formula; functional; work per unit area to separate the interface into two free surfaces [J m-2]
TiN–HfO2–SiO2 heterostructure with 1.8 nm of HfO2, 0.4 nm of SiO2 and an oxygen plane hosting 3 N; DFT (PBEsol); 7.44
CoSi2 on Si, type B, 1/3 B in plane 1, doped to 2.5 × 10²⁰ cm⁻³; DFT (PBE); 2.65